A surface O atom (bonded to Ga and In, and to Mo of the adsorbate; 2.0 Å below the adsorbate-free surface's top heavy atom) beside intact adsorbed MoO2Cl2 on amorphous InGaZnO₄ with 6.9 OH groups/nm² (θ = 0.86 nm⁻²) was studied in r2SCAN+rVV10 (remark: one small patch, and a learned potential made the glass; the surface is metastable, as it has a lower form; partly dissociated, with a bond stretched by over 18%; at best metastable, as a reacted form is lower; a bond of the surface opens), where its O–Ga bond length equals 2.04 Å, its O–In bond length equals 2.21 Å and its substrate–adsorbate bond distance d(O–Mo) equals 1.91 Å.